Task: estimate the r2SCAN+rVV10 result for Hg3ZrTe2Br6 (C2/m).
Answer: avg. Bader charge (Hg) 0.34 e, avg. Bader charge (Zr) 2.26 e, avg. Bader charge (Te) 0.16 e and avg. Bader charge (Br) -0.60 e

Task: estimate the r2SCAN result for LaYRu4P4 (P4/mmm).
Answer: La 5d projected DOS at the Fermi level (states/eV per La atom) 0.39, La 4f projected DOS at the Fermi level (states/eV per La atom) 0.14, Y 4d projected DOS at the Fermi level (states/eV per Y atom) 0.46, Ru 4d projected DOS at the Fermi level (states/eV per Ru atom) 0.38 and P 3p projected DOS at the Fermi level (states/eV per P atom) 0.16

Task: estimate the r2SCAN+rVV10 result for Ba3Zn2Bi2Sb2 (C2/m).
Answer: second-order elastic constant C46 5.9 GPa

Task: estimate the r2SCAN result for CeEuCo4Si4 (P4/mmm).
Answer: EFG tensor eigenvalue Vzz for Eu -7.95 ×10²¹ V/m², EFG asymmetry parameter η at the Eu site 0.00, Eu quadrupolar coupling magnitude 174 MHz, highest nuclear quadrupole resonance frequency of europium 52.1 MHz, EFG tensor eigenvalue Vzz for Co -1.98 ×10²¹ V/m² and EFG asymmetry parameter η at the Co site 0.22

Q: What does r2SCAN give for Rb2KHoF6 (P21/c)?
A: The bulk modulus B is 35 GPa.

Q: What does r2SCAN give for Zr4GaC2Bi (P-6m2)?
A: The imaginary part of the interband dielectric function at 0.5 eV is 59, the imaginary part of the interband dielectric function at 0.75 eV is 46, the imaginary part of the interband dielectric function at 1 eV is 36, the imaginary part of the interband dielectric function at 1.25 eV is 27, the imaginary part of the interband dielectric function at 1.5 eV is 20 and the imaginary part of the interband dielectric function at 2 eV is 16.

Q: What does r2SCAN give for HfPd2 (Cmcm)?
A: The avg. Bader charge (Hf) is 1.77 e and the avg. Bader charge (Pd) is -0.89 e.

Q: What does r2SCAN give for BaPd6Ga12 (R-3m)?
A: The reflectance at 450 nm is 66 %, the reflectance at 550 nm is 61 %, the reflectance at 633 nm is 63 % and the reflectance at 650 nm is 64 %.

Q: What does r2SCAN+U give for CoFeO(PO4) (Pnma)?
A: The Weiss constant θ is -367 K.

Q: What does HSE06 give for LiTl2TiBr6 (C2/m)?
A: The computed Eg (direct) is 2.63 eV and the bandgap calculated with spin–orbit coupling (SOC) is 2.42 eV.

Task: estimate the r2SCAN result for BaPdO(AsO4) (C2/c).
Answer: bulk modulus B 67 GPa

Task: estimate the r2SCAN+rVV10 shifted to the HSE06 gap result for Ba2ScGaSe5 (Cmc21).
Answer: computed onset energy in excess of the band gap Eg 0.12 eV, direct-transition absorption onset at α = 10 × 10⁴ cm⁻¹ 3.31 eV, 589 nm absorption coefficient due to k-conserving transitions 0.35 per μm and theoretical maximum power conversion efficiency of a 0.5 μm thick solar cell from direct absorption 17.6 %

Q: What does r2SCAN+rVV10 give for Mg2InBi (P4/mmm)?
A: The In 5s electron count per atom (filled states) is 1.7, the band center ε_5s − EF of occupied In states is -5.19 eV, the In 5p electron count per atom (filled states) is 2.6, the band center ε_5p − EF of occupied In states is -3.02 eV, the Bi 6s electron count per atom (filled states) is 1.9 and the band center ε_6s − EF of occupied Bi states is -11.19 eV.

Q: What does r2SCAN give for RhInGa (P-62m)?
A: The optical absorption per unit volume of a small spherical particle in water between 400 and 700 nm is 19 μm²/μm³ and the optical absorption per unit volume of a small spherical particle in water between 700 and 1350 nm is 3.7 μm²/μm³.

Task: estimate the r2SCAN result for neptunium-237 Mössbauer spectra of Na4CeNp3S8 (R-3m).
Answer: Np Mössbauer shift δ (w.r.t. NpAl2) 22 mm/s

Task: estimate the r2SCAN result for La12MgCo6 (Im-3).
Answer: enthalpy of formation 0.0 eV atom⁻¹